DFT (r2SCAN) run on Hf-Pt compound HfPt₄ [P4/m] finished: density = 19.97 g/cm³, energy above competing phases = 24 meV/atom, cohesive energy = 6.73 eV/atom, states at Fermi level = 0.62 per eV per atom
r²SCAN+rVV10 run on cesium copper selenide (CsCuSe₂) [Cmcm] finished: density = 4.07 g/cm³, cohesive energy = 3.24 eV/atom
r²SCAN+U run on ferrous oxide (FeO) [C2/c] finished: magnetisation = 0.00 T, lead of parallel spins over the best other order = -26 meV per magnetic atom
DFT (r2SCAN) run on NH₄AgAl₂(NH₃)F₈ [P1] finished: formation energy = -2.04 eV/atom
DD-r²SCANH with spin-orbit coupling run on Na2CuP [Cmcm] finished: calculated band gap = 1.39 eV
HSEsol run on bismuth copper tungsten oxide (BiCuW₂O₈) [P2/c] finished: net magnetic moment = 0.00 μB/atom
DFT (r2SCAN) run on La-Rh compound La₂Rh [Pnma] finished: bulk modulus = 32 GPa
DFT (r2SCAN) run on Y₈N₇F (100) surface [Fm3̄m] finished: surface energy = 1.15 J/m2
DFT (r2SCAN) run on Ir5Be3Si2 [P212121], interstitial H finished: binding energy of one added H atom = -0.62 eV, volume that one added H atom takes up = 3.4 Å³, change of the cell's net moment with one H atom added = 0.00 μB
DFT (r2SCAN) run on V-Tc compound V₂Tc [P3̄m1] finished: formation energy = -0.37 eV/atom
r²SCAN+rVV10 run on Rh3SnBi2 [P6/mmm] finished: formation energy = -0.11 eV/atom
DFT (r2SCAN) run on HfPd6Sn [P4/mmm] finished: formation energy = -0.70 eV/atom
DFT (r2SCAN) run on NaCl-type manganese mononitride (100) surface finished: work function = 3.75 eV
r²SCAN+rVV10 run on Zn2InAsTe2 [Imm2] finished: formation energy = -0.46 eV/atom
r²SCAN+rVV10 run on rubidium gallium telluride (RbGa₃Te₄) [P2/m] finished: bulk modulus = 20 GPa
DFT (PBEsol) run on cesium niobium oxide (Cs₅Nb₁₄O₂₀) [I4/mmm] finished: formation energy = -2.15 eV/atom
DFT (r2SCAN) run on potassium hafnium nitride (K₅Hf₁₂N₁₈) [P2/m], (101)-oriented surface finished: surface energy = 1.16 J/m2
r²SCAN+rVV10 run on Li₂NdCuOSeS [Pmmn] (remark: 4f moments left out) finished: net magnetic moment = 0.00 μB/atom
DFT (r2SCAN) run on rubidium hafnium boride (RbHf₁₂B₂₇) [P6/mmm] finished: net magnetic moment = 0.00 μB/atom
DFT (r2SCAN) run on Ca₂Mg₂ThGe₃O₁₂ [I4̄2d] finished: density = 5.29 g/cm³, energy above competing phases = -1 meV/atom, cohesive energy = 5.76 eV/atom
DFT (r2SCAN) run on Mg3Se2I2 [R-3m] finished: bulk modulus = 22 GPa
DFT (r2SCAN) run on yttrium indium selenide (YInSe₂) [R3̄m] finished: density = 5.25 g/cm³, energy above competing phases = 37 meV/atom, cohesive energy = 4.40 eV/atom
r²SCAN+U run on calcium vanadium oxide (Ca₅V₃O₁₃) [P3̄] finished: energy above competing phases = -11 meV/atom
DFT (r2SCAN) run on tantalum niobium tin carbide (TaNbSnC) [R3̄m] finished: formation energy = -0.42 eV/atom